DFT results

## low-density a-InGaZnO<sub>4</sub> (ρ = 5.24 g/cm³), O atom (bonded to 2 In and 2 Zn; 3.42 Å from the defect) at an O vacancy holding two H (charge +2; as one H on metal and a hydroxyl; the missing O was bonded to 1 In, 1 Ga and 1 Zn; nearest metals Ga at 1.6 Å, Zn at 2.0 Å, Zn at 3.0 Å, In at 3.0 Å and In at 3.6 Å)
r2SCAN meta-GGA results
remark: not checked against measurements; a learned potential made the glass; without the cell's charged background, about 0.2 eV higher per unit of positive charge; with the core hole its sign may differ
initial-state O 1s binding-energy shift (relative to its element's mean in the defect-free film): -0.01 eV
initial-state O 1s binding-energy shift (relative to the same atom without the defect): 0.04 eV